formula & symmetry & system & method & DOS within ~0.4 eV of EF [states/eV per atom] & M_tot per cell [Bohr magnetons] & max. atomic spin moment ms [Bohr magnetons] & maximum on-site orbital magnetic moment (absolute value) [Bohr magnetons] \\
\hline
CoPdNi2Te6 & R3, no. 146 & Mn-for-Ni substitution (MnNi) (next to 1 Pd and 6 Te), on 1 of 6 sublattice sites & PBEsol+SOC & 0.658 & 2.565 & 2.522 & 0.099 \\